| Formula | Space group | Functional | Birefringence value (Δn) at λ = 589 nm |
|---|---|---|---|
| SrTiOsO6 | C2 | r2SCAN shifted to the HSE06 gap | 0.260 |
| Fe2PaWO8 | I-4m2 | r2SCAN+U shifted to the HSE06 gap | 0.165 |
| Ba4ScU3O12 | C2/m | r2SCAN+U shifted to the HSE06 gap | 0.473 |